formula  space group  case  method  result
Zn2BeSe2Te  P3m1, no. 156  (10-10)-plane biaxial strain: +1.5%  DD-r²SCANH  computed smallest direct gap 1.713 eV
Bi4Pt4Ti3  I-42m, no. 121  (100)-plane biaxial strain: -1%  hybrid DFT (HSE06)  computed smallest direct gap 1.512 eV; energy relative to the unstrained structure 2.119 meV atom⁻¹; average in-plane stress (tensile positive) -1.425 GPa
Hf2GeSiO8  P-4m2, no. 115  (001)-plane biaxial strain: +1%  DFT (LDA)  computed smallest direct gap 2.922 eV
HfBa2STe2Se  Immm, no. 71  (010)-plane biaxial strain: -0.8%  M11  computed smallest direct gap 5.366 eV